formula; space group; system; functional; remark; result; observed
beta-Y₂Si₂O₇; C2/m; substitutional tin on the silicon site, 1/6 substitution; HSE06 hybrid DFT; -; substitution energy 5.3 eV; -
Al₄PtCo₃; P4/mmm; -; r2SCAN meta-GGA; -; "lattice constant a 3.976 Å; lattice constant c 6.114 Å"; -
LiNbO3-type TiNiO₃; -; -; PBEsol+DMFT; not the ground state; "largest lasting moment of a d shell in the paramagnet 1.847 μB; largest instantaneous moment of a d shell 1.892 μB"; -
TiAu4; C2/m; Pd substituting for Ti, 1 in 6; DFT (PBEsol); -; density of states within about 0.4 eV of the Fermi level 0.472 states/eV per atom; -
AlGa₄Au₃Y₂; C222; -; DFT (PBEsol); -; "lattice constant a 5.770 Å; lattice constant b 5.798 Å; lattice constant c 11.28 Å"; -
MnNb₄Ta₃; P4/mmm; (110) surface, thickness t = 11.3 Å; r2SCAN meta-GGA; doubtful: the cells may be in different spin or electronic states, so their differences needn't come from the stated change; work function 4.6 eV; -
Cd₄MgS₃Te₂; I-4m2; (100) surface, thickness t = 8.6 Å; r2SCAN meta-GGA; -; surface energy 0.4 J/m2; -
CuNiS₄; C2/c; -; rVV10; -; volume 18 Å³/atom; -
In₂Ni; Fddd; (010) surface, thickness t = 9.4 Å; HSE06 hybrid DFT; -; theoretical band gap 0.0 eV; -
SnTe; Pnma; sheet, 1 layer; rVV10; -; electron affinity 3.6 eV; SnTe (cubic, Fm-3m): electron affinity = 4.5 eV (298 K)
HfSSe; C2/m; freestanding sheet, 3-layer stack; vdW-DF-cx; -; electron affinity 5.2 eV; -
TaSnPtS6; Cm; sheet, 1 layer; rVV10; -; work function 5.5 eV; -
TaAgS2; P63/mmc; neutral Ta vacancy, 32-atom cell; r2SCAN meta-GGA; -; "mean outward shift of the defect site's first shell of neighbours -0.026 Å; largest shift of a host atom 0.146 Å"; -
GaRh₃; Pm-3m; (311) surface, thickness t = 11.4 Å; r2SCAN meta-GGA; -; surface energy 2.0 J/m2; -
KAgInCl6; C2; (100) surface, 13.8 Å film; DFT-LDA; -; work function 6.7 eV; -
NiRuSrSi₂; I-4m2; (100) surface, thickness t = 6.0 Å; DFT (PBEsol); -; density of states within about 0.2 eV of the Fermi level 0.559 states/eV per atom; -
MoNaF₆; Fm-3m; (001) surface, thickness t = 4.2 Å; SOGGA; -; largest spin moment on one atom 0.818 μB; -
ScAlGe; I4/mmm; (001) surface, 13.7 Å film; DFT-LDA; -; work function 3.7 eV; -
B-type Lu₂O₃; -; (100) surface, thickness t = 17.9 Å; CHGNet 0.3.0 (machine-learned potential); -; surface energy 1.0 J/m2; -
Zn₄Ba₃Ge₂; C2/m; -; HSE06 hybrid DFT; -; density of states within about 0.2 eV of the Fermi level 0.477 states/eV per atom; -
NiFe₂Mn; P-6m2; (11-20) surface, thickness t = 6.1 Å; DFT (PBEsol); doubtful; work function 4.3 eV; -
NiPdCo₃; Cmcm; (010) surface, thickness t = 11.2 Å; MS-B86bl; -; magnetic moment 1.3 μB/atom; -
ZrHf₄Se₁₀; C2/m; -; rev-vdW-DF2; doubtful; electron effective mass 0.42 m_e; -
CoIr; I4₁/amd; neutral cobalt vacancy defect, calculated in a cell of 36 atoms; r2SCAN meta-GGA; doubtful; net spin moment of the cell 31.64 μB; -